Simulation summary

- amorphous oxide with a metal composition of In:Ga:Zn = 1:1:2, O atom (neighbours Ga at 1.81 Å (which has 4 O), Zn at 1.95 Å (4 O), In at 2.06 Å (4 O); 2.77 Å from the defect) at an O vacancy holding one H (charge 0; as H on metal; the missing O was bonded to 2 Ga and 1 Zn; nearest metals In at 1.9 Å, Zn at 2.2 Å, Ga at 2.7 Å, In at 3.0 Å and Ga at 3.1 Å): LAK on r²SCAN geometries (remark: not checked against measurements; a learned potential made the glass; it may ionize in a larger cell; this form is never the stable one in HSE06) isotropic ¹⁷O hyperfine coupling -70.6 MHz, principal ¹⁷O hyperfine value (smallest in size) -57.1 MHz, principal ¹⁷O hyperfine value (middle in size) -57.2 MHz, principal ¹⁷O hyperfine value (largest in size) -97.3 MHz
- Ru(0001) with a quarter monolayer of atomic oxygen adsorbed at hcp hollows in a (2×2) arrangement, F atom (bonded to B, and to Ru of the surface) of intact adsorbed BF3, surface coverage 0.99 nm⁻²: r²SCAN ΔSCF on r²SCAN+rVV10 geometries (remark: its lab check passed, but had no case like this) core-level F 1s binding energy (from the Fermi level, calibrated to one measured line) 684.90 eV
- the reaction SiH4* + Br* → SiH3* + HBr* on Si-terminated C54-TiSi2(111): harmonic transition-state theory on optB88-vdW//rev-vdW-DF2 (remark: the same calculation in rev-vdW-DF2 missed its lab check on barriers) log10 of the backward rate constant in s⁻¹ (300 °C, per site at unit coverages) 10.2
- Co (cobalt) (space group P63/mmc), open step edge parallel to [1-100] between (0001) terraces, unreconstructed monolayer-high steps modeled by a (11-26) vicinal slab with 3.7 Å terraces, mean value for the two steps that alternate, site-averaged over Co having 11 neighbors within a radius of 2.92 Å: DFT-PBEsol outward displacement from the bulk site (normal to the vicinal surface) 0.06 Å, mean change in its bond lengths from the bulk -0.2 %, centre of its occupied d states (relative to the Fermi level) -2.22 eV, atomic magnetic moment 1.62 μB
- the gas-phase reaction Ir(acac)(cod) → Ir(cod) + acac, acac: acetylacetonato, cod: 1,5-cyclooctadiene: CCSD(T)//PBE0-D3(BJ) (remark: not checked against measurements) bond dissociation enthalpy at 298 K 496.0 kJ/mol
- a-InGaZnO4 (cooled at 270 K/ps) with interstitial H, structure 8, 168 atoms per cell: HSE06 (relaxed in HSE06) + transition-state theory with r²SCAN prefactors (remark: a learned potential made the glass; the activation energy is too high, to judge by measurements) log10 of the defect's diffusivity in cm²/s (at 100 °C, Fermi level at the conduction band minimum, with trapping at charge -1) -16.3, log10 of the defect's diffusivity in cm²/s (at 200 °C, Fermi level at the conduction band minimum, with trapping at charge -1) -13.2, log10 of the defect's diffusivity in cm²/s (at 300 °C, Fermi level at the conduction band minimum, with trapping at charge -1) -11.2, log10 of the defect's diffusivity in cm²/s (at 400 °C, Fermi level at the conduction band minimum, with trapping at charge -1) -9.8
- Ruddlesden-Popper Sr2TiO4 with 1 La for Sr and 1 Al for Ti in 4 formula units, lowest arrangement found, stress-free, space group Pmm2, the ideal Ruddlesden-Popper cell's axes a ≤ b, single domain at 0 K and fixed strain: DFT-PBEsol (remark: the same calculation in r2SCAN+rVV10 missed its lab check) permittivity between fields of ±1 MV/cm (along b) 61.4, polarization induced by 1 MV/cm (along b) 5.35 μC/cm², energy density stored at 1 MV/cm (along b) 2.41 J/cm³
- splitting of adsorbed SiHN(C(CH3)(NCH3))(CH3) into surface-bound SiH and N,N'-dimethylacetamidinate fragments on the (111) face of nickel, Me-amd: N,N'-dimethylacetamidinate: r²SCAN+rVV10//rev-vdW-DF2 (remark: the same calculation in rev-vdW-DF2 missed its lab check) activation barrier from the adsorbed reactant 0.26 eV
- Σ51 (117)[1-10] symmetric tilt grain boundary in CsCl-type RuAl: r²SCAN + Landauer transport (remark: this method missed its lab check on pure metals' clean boundaries) specific resistance of one spin channel alone (spin up) 1.30 fΩ m², specific resistance of one spin channel alone (spin down) 1.41 fΩ m²
- CHCCHCCH* → CHCCH* + CHC* on Mo(110): rev-vdW-DF2 (remark: this method missed its lab check; the barrier may be too low, as DFT didn't follow the whole path) activation barrier from the adsorbed reactant 1.06 eV
- Pca2₁ Hf0.5Zr0.5O2, (101) thin film under 0% biaxial strain, one quasirandom Hf16Zr16O64 supercell: r²SCAN+rVV10 (remark: not checked against measurements) mean static permittivity (at fixed strain) 22.9, static permittivity normal to the film (at fixed strain) 22.0, mean optical permittivity 4.90, static permittivity along the long axis a (at fixed strain) 20.0, static permittivity along b (at fixed strain) 24.8, static permittivity along the polar axis c (at fixed strain) 23.8
- TaAs (tantalum arsenide) (space group I41md), freestanding nanowire (growth direction [110], diameter 0.95 nm), 20 atoms/cell, cell formula Ta10As10, 300 K, I ∥ wire axis: RPBE on rescaled r²SCAN geometries (remark: not checked against measurements; partly reconstructed from the ideal cut; gapped, so only thermal carriers conduct and the value is very unsure) ballistic conductance 1.25 G₀, ballistic conductance per cross-sectional area 0.133 ×10¹⁵ S/m², ratio to the bulk's ballistic conductance per area 3.06, ratio to the bulk's conductivity (at the same constant relaxation time) 1.08
- amorphous In-Ga-Zn oxide (In:Ga:Zn = 1:2:1), O atom (bonded to 2 Ga and 1 Zn; 3.39 Å from the defect) at an O vacancy (charge +2; the missing O was bonded to 3 Ga; nearest metals Ga at 2.5 Å, Ga at 2.7 Å, Ga at 3.3 Å, Zn at 3.3 Å and Zn at 3.4 Å): LAK on r²SCAN geometries (remark: such values missed their lab check; a learned potential made the glass; includes a lasting rearrangement of the glass) quadrupole coupling C_Q of ¹⁷O 4.33 MHz
- the aqueous cleavage of the Si-O bond of Si(CH3)2(OSi(CH3)3)-OSi(CH3)3 by acid hydrolysis with H3O⁺, 3 further explicit waters, etchant at 1 mol/L, direct path with no adduct: ωB97M-V/SMD//B3LYP-D4 (remark: this method missed its lab check; the vibrations don't confirm a saddle; probably too high, as the hydronium must stay beside the bond) gas-phase electronic part of the Gibbs energy barrier at 25 °C -32.4 kJ/mol, continuum solvation part of the Gibbs energy barrier at 25 °C 53.7 kJ/mol, zero-point part of the Gibbs energy barrier at 25 °C 8.8 kJ/mol, thermal enthalpy part of the Gibbs energy barrier at 25 °C -1.6 kJ/mol, entropic (-TΔS) part of the Gibbs energy barrier at 25 °C 59.1 kJ/mol
- chlorinated (-111)-oriented slab of monoclinic HfO2 with 9.2 × 10¹⁴ chlorine atoms per cm², reaction Hf(en)* + 4 Cl* → Hf vacancy + HfCl4(en)(g) (en = ethylenediamine) at a top Hf atom (originally bonded to 4 O and 3 Cl), 1.31 nm² supercell: ωB97M-V//r²SCAN+rVV10 (remark: not checked against measurements; includes the strain of a crowded layer; may include a rearrangement of the surface) desorption energy of the etch product 1.94 eV
- isolated Cl⁰–Ba⁰ atom pair, lowest state found, E(AB) − E(A) − E(B): scalar-relativistic r²SCAN (remark: not checked against measurements) interaction energy (0.25 Å apart) 9745.5 eV, interaction energy (0.3 Å apart) 6409.5 eV, interaction energy (0.35 Å apart) 4316.5 eV, interaction energy (0.4 Å apart) 3028.4 eV, interaction energy (0.45 Å apart) 2204.3 eV, interaction energy (0.5 Å apart) 1652.3 eV